Mo at the W(001)/TiN(001) coincidence interface, 1 solute per 0.80 nm², 8:9 surface unit cell match, twist angle 45°, TiN strain -0.2% and -0.2%
functional: r²SCAN
remark: not checked against measurements; an idealized interface, with no sites tried inside the TiN
free-surface segregation energy of a solute from a substitutional site in bulk W to the W fracture surface (negative if bound): -0.79 eV